Simulation summary

BiPdZr₈As₃Te₈ (R-3m) by r²SCAN → E_form -1.0 eV/atom